Calculated properties

DFT-r2SCAN gives an O atom (bonded to 2 In and 1 Zn; 3.89 Å from the defect) at interstitial H (charge +1; as a hydroxyl; nearest metals Zn at 2.2 Å, Zn at 2.4 Å, In at 2.5 Å, Ga at 2.7 Å and Ga at 2.8 Å) in amorphous InGaZnO4 (remark: such values missed their lab check; a learned potential made the glass) a quadrupole coupling C_Q of ¹⁷O of 5.55 MHz and a field-gradient asymmetry η of 0.67.